Computed values

When the gas-phase dissociative ionization e⁻ + YH(OiPr)2 → Y(OiPr)2 + H⁺ + 2 e⁻ is calculated with r2SCAN-D4//ωB97X-D3(BJ) (remark: not checked against measurements), the thermodynamic threshold energy at 0 K is 16.39 eV. When the gas-phase dissociative ionization e⁻ + ScEt2(NH2) → ScEt2 + NH2⁺ + 2 e⁻ is calculated with r2SCAN-D4//ωB97X-D3(BJ) (remark: not checked against measurements), the thermodynamic threshold energy at 0 K is 15.42 eV.